Relaxed structures from a DFT study of these cases:
- the reaction [C2H6ClSi]* + Hf(NMe2)4 → NMe2* + [C2H6ClSi]Hf(NMe2)3* (Hf(NMe2)4 = tetrakis(dimethylamido)hafnium) at a full inhibitor layer of chlorotrimethylsilane (bound by SiMe3Cl → SiC3H8Cl* + ½ H2; 2.5 per nm²) on bare Ru(0001)
- the reaction Hf(NMe2)4 → C8H23HfN4* + H* (by C-H scission; Hf(NMe2)4 = tetrakis(dimethylamido)hafnium) at a full inhibitor layer of chlorotrimethylsilane (bound by SiMe3Cl → SiC3H8Cl* + ½ H2; 2.5 per nm²) on bare Ru(0001)
- the reaction Hf(NMe2)4 → Hf(NMe2)3* + NMe2* (Hf(NMe2)4 = tetrakis(dimethylamido)hafnium) at a full inhibitor layer of chlorotrimethylsilane (bound by SiMe3Cl → SiC3H8Cl* + ½ H2; 2.5 per nm²) on bare Ru(0001)
- tetrakis(dimethylamido)hafnium adsorbed on a full inhibitor layer of chlorotrimethylsilane (bound by SiMe3Cl → SiC3H8Cl* + ½ H2; 2.5 per nm²), less one molecule per cell, on bare Ru(0001)
- the reaction Hf(NMe2)4 → C8H23HfN4* + H* (by C-H scission; Hf(NMe2)4 = tetrakis(dimethylamido)hafnium) at a full inhibitor layer of chlorotrimethylsilane (bound by SiMe3Cl → SiC3H8Cl* + ½ H2; 2.5 per nm²), less one molecule per cell, on bare Ru(0001)
- the reaction Hf(NMe2)4 → Hf(NMe2)3* + NMe2* (Hf(NMe2)4 = tetrakis(dimethylamido)hafnium) at a full inhibitor layer of chlorotrimethylsilane (bound by SiMe3Cl → SiC3H8Cl* + ½ H2; 2.5 per nm²), less one molecule per cell, on bare Ru(0001)
- the reaction [Cl]* + Hf(NMe2)4 → NMe2* + [Cl]Hf(NMe2)3 (Hf(NMe2)4 = tetrakis(dimethylamido)hafnium) at a full inhibitor layer of chlorotrimethylsilane (bound by SiMe3Cl → SiC3H8Cl* + ½ H2; 2.5 per nm²), less one molecule per cell, on bare Ru(0001)

They can include metastable forms and reference structures, such as a clean host or a free molecule. Learned potentials proposed many of the starting structures, and made any amorphous part.

A slab (C20Cl4H56HfN4Ru100Si4), relaxed in r2SCAN+rVV10 with the first 50 atoms held:
189
Lattice="13.485 0 0 -6.7425 11.6784 0 0 0 30" pbc="T T F"
Ru 0 1.557 6
Ru 2.697 1.557 6
Ru 5.394 1.557 6
Ru 8.091 1.557 6
Ru 10.788 1.557 6
Ru -1.349 3.893 6
Ru 1.348 3.893 6
Ru 4.045 3.893 6
Ru 6.742 3.893 6
Ru 9.439 3.893 6
Ru -2.697 6.229 6
Ru 0 6.229 6
Ru 2.697 6.229 6
Ru 5.394 6.229 6
Ru 8.091 6.229 6
Ru -4.046 8.564 6
Ru -1.349 8.564 6
Ru 1.348 8.564 6
Ru 4.045 8.564 6
Ru 6.742 8.564 6
Ru -5.394 10.9 6
Ru -2.697 10.9 6
Ru 0 10.9 6
Ru 2.697 10.9 6
Ru 5.394 10.9 6
Ru 1.348 0.779 8.126
Ru 4.045 0.779 8.126
Ru 6.742 0.779 8.126
Ru 9.439 0.779 8.126
Ru 12.136 0.779 8.126
Ru 0 3.114 8.126
Ru 2.697 3.114 8.126
Ru 5.394 3.114 8.126
Ru 8.091 3.114 8.126
Ru 10.788 3.114 8.126
Ru -1.349 5.45 8.126
Ru 1.348 5.45 8.126
Ru 4.045 5.45 8.126
Ru 6.742 5.45 8.126
Ru 9.439 5.45 8.126
Ru -2.697 7.786 8.126
Ru 0 7.786 8.126
Ru 2.697 7.786 8.126
Ru 5.394 7.786 8.126
Ru 8.091 7.786 8.126
Ru -4.046 10.121 8.126
Ru -1.349 10.121 8.126
Ru 1.348 10.121 8.126
Ru 4.045 10.121 8.126
Ru 6.742 10.121 8.126
Ru -0.004 1.571 10.204
Ru -1.358 3.89 10.222
Ru 1.345 3.888 10.221
Ru 4.059 3.891 10.242
Ru -0.005 6.238 10.231
Ru 2.706 6.241 10.234
Ru 5.403 6.228 10.246
Ru 8.085 6.21 10.225
Ru -4.05 8.547 10.233
Ru -1.341 8.566 10.243
Ru 6.74 8.554 10.242
Ru 2.714 1.549 10.257
Ru 5.388 1.561 10.279
Ru 8.094 1.566 10.252
Ru 10.813 1.553 10.272
Ru 6.738 3.9 10.253
Ru 9.437 3.892 10.25
Ru -2.707 6.218 10.251
Ru 1.352 8.555 10.252
Ru 4.04 8.581 10.263
Ru -5.407 10.908 10.252
Ru -2.69 10.922 10.269
Ru 0.013 10.891 10.273
Ru 2.694 10.896 10.27
Ru 5.391 10.921 10.286
Ru 1.361 0.802 12.296
Ru 6.761 0.809 12.289
Ru 9.442 0.823 12.293
Ru -0.027 3.14 12.32
Ru 8.117 3.141 12.265
Ru 10.771 3.138 12.293
Ru 2.711 3.155 12.281
Ru -1.322 5.396 12.275
Ru 1.363 5.43 12.346
Ru 9.434 5.447 12.338
Ru 4.023 5.47 12.309
Ru 6.735 5.469 12.282
Ru -2.677 7.779 12.263
Ru 2.763 7.774 12.307
Ru 5.365 7.759 12.277
Ru 8.067 7.805 12.294
Ru -4.062 10.096 12.269
Ru -1.361 10.097 12.288
Ru 6.76 10.064 12.305
Ru 4.044 0.761 12.386
Ru 5.411 3.13 12.357
Ru -0.056 7.747 12.368
Ru 4.05 10.115 12.361
Ru 1.367 10.197 12.429
Ru 12.154 0.791 12.537
H 1.369 8.549 13.206
C 0.049 1.735 13.783
H 1.044 1.102 14.04
C 2.548 4.714 13.979
C 8.144 8.97 14.072
H 8.759 1.316 14.217
H 2.551 3.649 14.312
H 3.481 5.22 14.348
Cl -1.559 8.365 14.337
H -4.461 9.616 14.33
H 6.985 1.118 14.419
H 7.227 9.532 14.385
C 4.059 0.373 14.532
H -0.081 10.471 14.522
Si 1.066 5.751 14.646
C 1.011 10.417 14.65
H -1.901 11.312 14.748
Si 12.041 0.222 14.799
H -0.066 2.191 14.776
H -3.638 11.56 14.772
Cl 9.326 5.808 14.895
Cl 4.162 9.967 14.869
C 7.96 1.048 14.98
Cl 5.396 3.313 14.952
H 6.108 6.268 14.979
H 1.267 9.445 15.068
H -0.837 4.187 15.166
H 2.673 7.559 15.285
Si 8.173 7.588 15.343
H 10.21 1.819 15.529
H -5.814 11.203 15.512
N 1.421 11.454 15.527
H 7.954 1.87 15.703
H 1.8 2.425 15.707
C -0.263 4.944 15.701
Si 4.221 1.707 15.777
C 6.482 6.941 15.757
C 1.853 7.025 15.774
H 5.769 7.766 15.844
C 11.1 1.374 15.96
H -0.965 5.727 16.009
C 6.704 11.381 15.981
H 11.772 2.193 16.237
H 1.133 7.753 16.154
C 2.614 2.407 16.429
H 6.419 10.485 16.537
H 0.171 4.51 16.609
H 2.263 6.489 16.639
H -3.388 8.49 16.599
H 0.095 0.508 16.71
H 6.508 6.393 16.703
H 2.75 3.418 16.82
H -0.874 10.07 16.781
H 10.868 0.839 16.888
C -4.407 8.192 16.859
H 6.213 0.934 17.063
H -0.829 8.367 17.24
C 5.201 1.267 17.295
H 2.308 1.764 17.26
H -4.922 9.067 17.269
H 3.551 8.485 17.371
H 9.236 2.408 17.521
Hf 1.894 11.027 17.548
H 9.13 7.423 17.633
C -0.694 9.391 17.618
H 5.205 9.041 17.655
H 4.7 0.462 17.84
H 5.278 2.129 17.964
C 4.186 9.033 18.072
N 0.63 9.579 18.177
H 7.76 2.978 18.316
N 3.684 10.369 18.306
C 8.643 2.329 18.434
H -1.477 9.565 18.373
N 8.257 0.959 18.71
H 5.564 11.185 18.842
H 0.819 7.599 18.889
H 4.23 8.454 19.008
C 0.882 8.637 19.249
C 4.539 11.083 19.232
H 9.247 2.745 19.254
H 10.891 0.405 19.426
H 1.874 8.792 19.675
H 6.625 1.496 19.946
C 7.531 0.873 19.964
H 0.143 8.745 20.056
H 4.616 10.556 20.196
H 0.484 11.523 20.164
H 8.15 1.22 20.804

A slab (C20Cl4H56HfN4Ru100Si4), relaxed in r2SCAN+rVV10 with the first 50 atoms held:
189
Lattice="13.485 0 0 -6.7425 11.6784 0 0 0 30" pbc="T T F"
Ru 0 1.557 6
Ru 2.697 1.557 6
Ru 5.394 1.557 6
Ru 8.091 1.557 6
Ru 10.788 1.557 6
Ru -1.349 3.893 6
Ru 1.348 3.893 6
Ru 4.045 3.893 6
Ru 6.742 3.893 6
Ru 9.439 3.893 6
Ru -2.697 6.229 6
Ru 0 6.229 6
Ru 2.697 6.229 6
Ru 5.394 6.229 6
Ru 8.091 6.229 6
Ru -4.046 8.564 6
Ru -1.349 8.564 6
Ru 1.348 8.564 6
Ru 4.045 8.564 6
Ru 6.742 8.564 6
Ru -5.394 10.9 6
Ru -2.697 10.9 6
Ru 0 10.9 6
Ru 2.697 10.9 6
Ru 5.394 10.9 6
Ru 1.348 0.779 8.126
Ru 4.045 0.779 8.126
Ru 6.742 0.779 8.126
Ru 9.439 0.779 8.126
Ru 12.136 0.779 8.126
Ru 0 3.114 8.126
Ru 2.697 3.114 8.126
Ru 5.394 3.114 8.126
Ru 8.091 3.114 8.126
Ru 10.788 3.114 8.126
Ru -1.349 5.45 8.126
Ru 1.348 5.45 8.126
Ru 4.045 5.45 8.126
Ru 6.742 5.45 8.126
Ru 9.439 5.45 8.126
Ru -2.697 7.786 8.126
Ru 0 7.786 8.126
Ru 2.697 7.786 8.126
Ru 5.394 7.786 8.126
Ru 8.091 7.786 8.126
Ru -4.046 10.121 8.126
Ru -1.349 10.121 8.126
Ru 1.348 10.121 8.126
Ru 4.045 10.121 8.126
Ru 6.742 10.121 8.126
Ru -0.002 1.538 10.247
Ru 2.705 1.555 10.242
Ru 8.086 1.568 10.243
Ru 1.347 3.897 10.236
Ru 4.061 3.895 10.244
Ru 0.003 6.235 10.231
Ru 2.702 6.239 10.24
Ru 5.408 6.231 10.24
Ru 8.084 6.217 10.231
Ru -4.051 8.551 10.242
Ru -1.349 8.564 10.245
Ru -5.401 10.901 10.225
Ru -2.698 10.912 10.248
Ru 0.005 10.908 10.222
Ru 2.711 10.895 10.241
Ru 5.392 1.562 10.263
Ru 10.822 1.557 10.267
Ru -1.356 3.904 10.258
Ru 6.743 3.906 10.255
Ru 9.443 3.883 10.263
Ru -2.712 6.228 10.262
Ru 1.353 8.549 10.269
Ru 6.739 8.546 10.253
Ru 4.049 8.572 10.262
Ru 5.391 10.937 10.305
Ru 1.415 0.769 12.323
Ru 3.99 0.766 12.344
Ru 6.755 0.764 12.3
Ru 9.442 0.771 12.344
Ru 5.42 3.113 12.343
Ru 8.103 3.123 12.278
Ru 10.756 3.147 12.305
Ru -0.013 3.158 12.31
Ru 2.722 3.167 12.277
Ru -1.356 5.432 12.288
Ru 9.418 5.432 12.342
Ru 4.049 5.458 12.311
Ru 6.735 5.46 12.286
Ru -2.667 7.788 12.282
Ru -0.02 7.781 12.311
Ru 2.733 7.832 12.308
Ru 5.366 7.793 12.297
Ru 8.056 7.815 12.315
Ru -4.055 10.094 12.271
Ru -1.334 10.137 12.264
Ru 1.351 10.119 12.301
Ru 4.048 10.099 12.311
Ru 6.734 10.067 12.311
Ru 1.385 5.464 12.392
Ru 12.108 0.801 12.672
C 0.232 1.621 13.654
H 0.131 2.876 13.979
C 2.662 4.742 13.975
C 8.152 9.029 14.085
H 2.654 3.677 14.313
H 3.647 5.216 14.283
H -4.426 9.638 14.327
Cl -0.119 10.877 14.271
Cl -1.482 7.518 14.384
H 7.258 9.641 14.379
C 3.533 0.416 14.459
H 2.449 0.322 14.633
Si 9.788 0.564 14.632
H 0.489 1.328 14.675
Si 1.296 5.868 14.68
H -2.763 11.124 14.703
Cl 9.06 5.759 14.934
N 11.553 0.823 15.004
H 8.746 2.774 14.984
Cl 5.459 3.076 14.956
H 5.84 6.778 15.08
H 3.038 7.612 15.054
H 2.897 9.824 15.096
H 11.341 2.918 15.15
H 5.286 10.464 15.23
H -0.767 4.669 15.446
Si 8.134 7.67 15.368
C 2.139 7.275 15.582
H 6.607 11.568 15.611
Si 4.108 1.596 15.732
C 8.822 1.921 15.672
C 11.777 2.089 15.714
H 1.449 8.117 15.662
C 2.691 10.687 15.738
C 5.525 11.423 15.694
H 7.76 1.643 15.807
H -0.647 2.291 15.853
H 1.873 2.705 15.909
C 0.087 5.142 15.926
C 6.408 7.221 15.904
H 1.633 10.536 15.995
H 5.871 8.113 16.245
H -3.278 8.389 16.493
H 9.213 2.421 16.579
C 2.713 2.516 16.577
H 0.591 4.414 16.569
H -0.288 5.95 16.56
H 2.421 6.954 16.593
H 3.344 10.516 16.61
H 5.926 0.2 16.688
H 11.332 2.054 16.715
H 6.443 6.501 16.727
C -4.305 8.211 16.82
H 5.269 11.404 16.76
H 3.032 3.472 16.998
C 5.105 0.799 17.088
H -4.702 9.146 17.229
H 7.286 3.382 17.273
H 2.35 1.887 17.397
H 4.453 0.113 17.637
H -4.289 7.46 17.613
H 1.936 9.073 17.698
Hf 8.81 0.509 17.759
H 5.5 1.529 17.799
H 0.199 8.859 17.898
C 7.473 3.364 18.346
C 1.099 9.293 18.358
H 8.085 4.243 18.599
N 0.938 10.72 18.584
N 10.567 0.28 18.734
H 12.407 1.323 18.794
N 8.128 2.137 18.763
H 10.963 2.341 18.923
H 6.506 3.487 18.855
H 3.722 9.855 18.867
H 5.364 10.514 18.883
C 11.39 1.377 19.208
H -1.046 10.448 19.245
C 4.331 10.689 19.219
H 1.273 8.766 19.307
C -0.113 10.927 19.567
H 6.429 0.307 19.714
C 8.313 2.14 20.208
H 11.478 1.357 20.304
H 4.335 10.657 20.318
H 8.796 1.221 20.547
H 8.935 2.99 20.524
H 0.165 10.484 20.535
H 7.351 2.227 20.73

A slab (C20Cl4H56HfN4Ru100Si4), relaxed in r2SCAN+rVV10 with the first 50 atoms held:
189
Lattice="13.485 0 0 -6.7425 11.6784 0 0 0 30" pbc="T T F"
Ru 0 1.557 6
Ru 2.697 1.557 6
Ru 5.394 1.557 6
Ru 8.091 1.557 6
Ru 10.788 1.557 6
Ru -1.349 3.893 6
Ru 1.348 3.893 6
Ru 4.045 3.893 6
Ru 6.742 3.893 6
Ru 9.439 3.893 6
Ru -2.697 6.229 6
Ru 0 6.229 6
Ru 2.697 6.229 6
Ru 5.394 6.229 6
Ru 8.091 6.229 6
Ru -4.046 8.564 6
Ru -1.349 8.564 6
Ru 1.348 8.564 6
Ru 4.045 8.564 6
Ru 6.742 8.564 6
Ru -5.394 10.9 6
Ru -2.697 10.9 6
Ru 0 10.9 6
Ru 2.697 10.9 6
Ru 5.394 10.9 6
Ru 1.348 0.779 8.126
Ru 4.045 0.779 8.126
Ru 6.742 0.779 8.126
Ru 9.439 0.779 8.126
Ru 12.136 0.779 8.126
Ru 0 3.114 8.126
Ru 2.697 3.114 8.126
Ru 5.394 3.114 8.126
Ru 8.091 3.114 8.126
Ru 10.788 3.114 8.126
Ru -1.349 5.45 8.126
Ru 1.348 5.45 8.126
Ru 4.045 5.45 8.126
Ru 6.742 5.45 8.126
Ru 9.439 5.45 8.126
Ru -2.697 7.786 8.126
Ru 0 7.786 8.126
Ru 2.697 7.786 8.126
Ru 5.394 7.786 8.126
Ru 8.091 7.786 8.126
Ru -4.046 10.121 8.126
Ru -1.349 10.121 8.126
Ru 1.348 10.121 8.126
Ru 4.045 10.121 8.126
Ru 6.742 10.121 8.126
Ru 2.709 1.543 10.236
Ru 0.014 1.559 10.203
Ru 1.347 3.888 10.234
Ru 4.051 3.882 10.232
Ru 6.727 3.887 10.236
Ru 0.01 6.219 10.234
Ru 2.697 6.235 10.243
Ru 6.743 8.562 10.236
Ru -5.408 10.905 10.242
Ru 0.016 10.896 10.235
Ru 2.694 10.89 10.244
Ru 5.378 10.915 10.209
Ru 5.399 1.559 10.25
Ru 8.082 1.554 10.265
Ru 10.796 1.557 10.258
Ru -1.336 3.892 10.266
Ru 9.446 3.888 10.274
Ru -2.714 6.223 10.265
Ru 5.421 6.242 10.25
Ru 8.096 6.234 10.267
Ru 1.366 8.549 10.259
Ru -4.052 8.554 10.257
Ru -1.34 8.563 10.255
Ru 4.049 8.565 10.273
Ru -2.69 10.909 10.25
Ru 1.367 0.795 12.314
Ru 4.031 0.796 12.284
Ru 9.484 0.785 12.286
Ru -0.005 3.089 12.314
Ru 2.746 3.125 12.3
Ru 8.083 3.102 12.31
Ru 10.787 3.099 12.3
Ru -1.333 5.45 12.303
Ru 6.724 5.427 12.31
Ru 4.045 5.454 12.292
Ru -2.665 7.778 12.292
Ru 0.001 7.764 12.289
Ru 2.736 7.828 12.314
Ru 5.372 7.783 12.308
Ru -1.369 10.136 12.27
Ru 4.078 10.098 12.294
Ru 6.761 10.07 12.305
Ru -4.058 10.155 12.308
Ru 1.352 10.15 12.344
Ru 6.762 0.688 12.361
Ru 12.141 0.773 12.396
Ru 5.434 3.103 12.356
Ru 1.389 5.433 12.409
Ru 9.441 5.419 12.353
Ru 8.106 7.822 12.539
C 7.952 9.456 13.848
C 2.715 4.689 13.936
C -0.003 1.468 13.96
C 6.525 3.737 14.09
H -4.508 9.961 14.127
N 0.618 11.155 14.067
H 7.578 3.311 14.24
H 3.689 5.206 14.228
H 0.924 0.946 14.337
H 0.051 2.562 14.258
H 2.73 3.638 14.335
H 6.671 4.848 14.272
Cl -1.362 7.11 14.254
H -1.296 10.148 14.305
H 9.037 0.69 14.504
Si 11.851 0.813 14.712
Si 1.373 5.746 14.734
Si 8.442 7.334 14.811
H 7.417 9.587 14.795
C -0.354 10.397 14.85
Cl 9.394 5.304 14.89
H 5.166 0.964 14.96
H 3.005 7.614 14.966
C 1.605 11.673 15.006
H 11.179 3.169 15.154
H 0.067 9.452 15.208
H 6.052 6.673 15.322
H 3.756 1.907 15.394
H 5.097 10.057 15.357
C 2.145 7.249 15.542
H -3.072 8.766 15.523
H 2.196 10.865 15.457
H 1.439 8.075 15.642
C 4.773 1.658 15.706
C 11.109 2.223 15.7
H -0.69 10.979 15.715
H 7.855 0.548 15.815
Si 5.828 3.186 15.763
H 0.284 3.757 15.758
C 6.897 7.098 15.863
C 5.237 11.011 15.869
H 10.062 2.056 15.955
C 0.391 4.808 16.027
C -3.878 8.223 16.015
H -0.609 5.214 16.182
H 6.584 8.08 16.231
H 6.219 11.005 16.355
H 2.496 6.974 16.541
H 11.658 2.332 16.643
Cl 4.578 4.639 16.631
H -4.466 8.938 16.597
H 4.729 1.171 16.685
H 8.02 2.416 16.681
H 7.102 6.474 16.737
H -3.432 7.507 16.709
H 4.485 11.11 16.657
C 7.217 3.081 16.999
H 0.936 4.857 16.975
H -0.633 7.663 17.032
H 7.655 4.072 17.138
H 3.566 9.045 17.483
H -1.515 9.958 17.509
H 4.18 7.452 17.935
H 6.852 2.726 17.966
H 0.578 6.985 18.138
C -0.299 7.63 18.078
C 4.02 8.474 18.302
Cl 9.014 0.205 18.533
H 5.006 8.918 18.498
C -1.13 9.84 18.531
N 0.018 8.949 18.577
H -1.108 7.166 18.661
H -0.869 10.841 18.902
H -1.959 9.465 19.15
N 3.177 8.489 19.487
Hf 1.626 9.768 19.466
H 3.843 6.647 20.273
C 3.745 7.703 20.561
H 4.75 8.06 20.832
H 3.111 7.758 21.448
H -0.865 9.212 21.447
N 1.079 9.978 21.382
H 3.002 10.805 21.637
C -0.133 9.678 22.107
C 2.092 10.6 22.216
H -0.582 10.585 22.535
H 1.748 11.558 22.63
H 0.062 8.987 22.938
H 2.379 9.95 23.054

A slab (C17Cl3H48HfN4Ru100Si3), relaxed in r2SCAN+rVV10 with the first 50 atoms held:
176
Lattice="13.485 0 0 -6.7425 11.6784 0 0 0 27.5" pbc="T T F"
Ru 0 1.557 6
Ru 2.697 1.557 6
Ru 5.394 1.557 6
Ru 8.091 1.557 6
Ru 10.788 1.557 6
Ru -1.349 3.893 6
Ru 1.348 3.893 6
Ru 4.045 3.893 6
Ru 6.742 3.893 6
Ru 9.439 3.893 6
Ru -2.697 6.229 6
Ru 0 6.229 6
Ru 2.697 6.229 6
Ru 5.394 6.229 6
Ru 8.091 6.229 6
Ru -4.046 8.564 6
Ru -1.349 8.564 6
Ru 1.348 8.564 6
Ru 4.045 8.564 6
Ru 6.742 8.564 6
Ru -5.394 10.9 6
Ru -2.697 10.9 6
Ru 0 10.9 6
Ru 2.697 10.9 6
Ru 5.394 10.9 6
Ru 1.348 0.779 8.126
Ru 4.045 0.779 8.126
Ru 6.742 0.779 8.126
Ru 9.439 0.779 8.126
Ru 12.136 0.779 8.126
Ru 0 3.114 8.126
Ru 2.697 3.114 8.126
Ru 5.394 3.114 8.126
Ru 8.091 3.114 8.126
Ru 10.788 3.114 8.126
Ru -1.349 5.45 8.126
Ru 1.348 5.45 8.126
Ru 4.045 5.45 8.126
Ru 6.742 5.45 8.126
Ru 9.439 5.45 8.126
Ru -2.697 7.786 8.126
Ru 0 7.786 8.126
Ru 2.697 7.786 8.126
Ru 5.394 7.786 8.126
Ru 8.091 7.786 8.126
Ru -4.046 10.121 8.126
Ru -1.349 10.121 8.126
Ru 1.348 10.121 8.126
Ru 4.045 10.121 8.126
Ru 6.742 10.121 8.126
Ru 5.38 1.547 10.233
Ru -0.013 1.57 10.198
Ru 1.327 3.898 10.213
Ru 6.74 3.895 10.247
Ru 9.437 3.885 10.222
Ru -2.693 6.239 10.242
Ru 5.399 6.237 10.242
Ru 8.096 6.234 10.241
Ru -1.359 8.559 10.238
Ru 1.351 8.562 10.217
Ru 4.051 8.565 10.234
Ru 6.751 8.561 10.24
Ru -5.395 10.887 10.239
Ru 0.002 10.91 10.241
Ru 2.713 1.546 10.264
Ru 8.093 1.548 10.257
Ru 10.798 1.55 10.291
Ru -1.343 3.894 10.268
Ru 4.05 3.895 10.255
Ru -0.012 6.211 10.287
Ru 2.682 6.23 10.261
Ru -4.038 8.554 10.25
Ru -2.705 10.904 10.258
Ru 2.715 10.907 10.262
Ru 5.398 10.913 10.278
Ru 1.373 0.744 12.293
Ru 6.71 0.804 12.292
Ru 2.704 3.115 12.283
Ru 5.403 3.098 12.3
Ru 10.756 3.147 12.296
Ru 8.111 3.156 12.276
Ru 4.081 5.446 12.342
Ru 6.772 5.423 12.267
Ru 9.412 5.432 12.258
Ru -2.724 7.785 12.304
Ru -0.008 7.796 12.287
Ru 2.716 7.783 12.283
Ru 5.402 7.78 12.267
Ru -4.017 10.137 12.28
Ru -1.348 10.094 12.302
Ru 1.338 10.098 12.263
Ru 4.052 10.076 12.344
Ru 6.775 10.103 12.277
Ru 4.07 0.78 12.401
Ru 9.417 0.805 12.368
Ru 0.019 3.109 12.442
Ru 1.338 5.443 12.444
Ru 8.099 7.792 12.396
Ru 12.119 0.752 12.5
Ru -1.456 5.456 12.451
C 0.02 1.533 13.752
C 1.331 3.916 13.792
H 1.052 0.877 13.992
H 2.368 3.309 14.02
C 5.253 1.545 14.071
H 8.475 1.046 14.152
H 6.309 1.121 14.218
H 5.422 2.68 14.188
H 4.756 4.884 14.218
Si 2.54 6.496 14.238
Cl 0.063 9.436 14.23
H 5.681 7.848 14.315
Si 11.026 0.229 14.507
H 10.69 3.424 14.533
N 7.812 7.933 14.521
N -1.963 5.382 14.628
H 7.03 9.918 14.559
H 6.514 6.292 14.7
H -4.685 9.773 14.726
H -0.111 1.774 14.809
H 8.569 3.499 14.794
C 3.984 5.396 14.849
Cl 3.983 9.741 14.836
C 9.244 0.751 14.915
H 1.043 3.954 14.851
Hf 9.539 6.528 14.905
C 6.529 7.368 14.876
C 7.852 9.302 14.997
H -1.116 3.501 15.119
C -2.08 4.017 15.135
H 0.051 5.561 15.239
H -0.831 7.08 15.153
H -2.654 9.294 15.256
H 3.519 4.579 15.401
C -0.915 6.03 15.423
H -4.182 11.568 15.403
H 6.984 3.763 15.533
H 4.559 6.003 15.549
H 2.04 11.605 15.462
H 9.324 1.63 15.554
C 8.066 3.85 15.7
Si 4.623 1.186 15.822
H 2.207 1.58 15.767
H 6.274 7.567 15.928
H 1.158 7.767 15.95
C 2.838 0.73 16.035
N 8.443 5.21 16.002
C 2.01 7.092 15.952
H 7.73 9.35 16.091
H -0.711 10.835 16.137
H 12.844 0.074 16.241
C 11.854 0.533 16.182
H 11.017 4.009 16.167
C -2.618 8.95 16.296
H 11.956 1.599 16.402
N -3.212 7.645 16.449
H 2.864 7.619 16.387
H 8.317 3.176 16.534
H -1.135 5.955 16.496
H 1.792 6.234 16.596
H -1.559 8.926 16.591
C 5.828 0.071 16.689
H 6.77 0.612 16.806
H -3.114 9.705 16.926
H 11.222 0.09 16.956
Cl 4.758 2.932 16.998
H 2.651 0.482 17.083
H 6.646 5.497 17.075
C 7.728 5.641 17.196
H 7.911 6.695 17.413
H -1.282 11.492 17.684
C -3.033 7.183 17.811
H -3.329 6.14 17.923
H 8.033 5.054 18.074
H -1.977 7.266 18.112
H -3.615 7.785 18.526
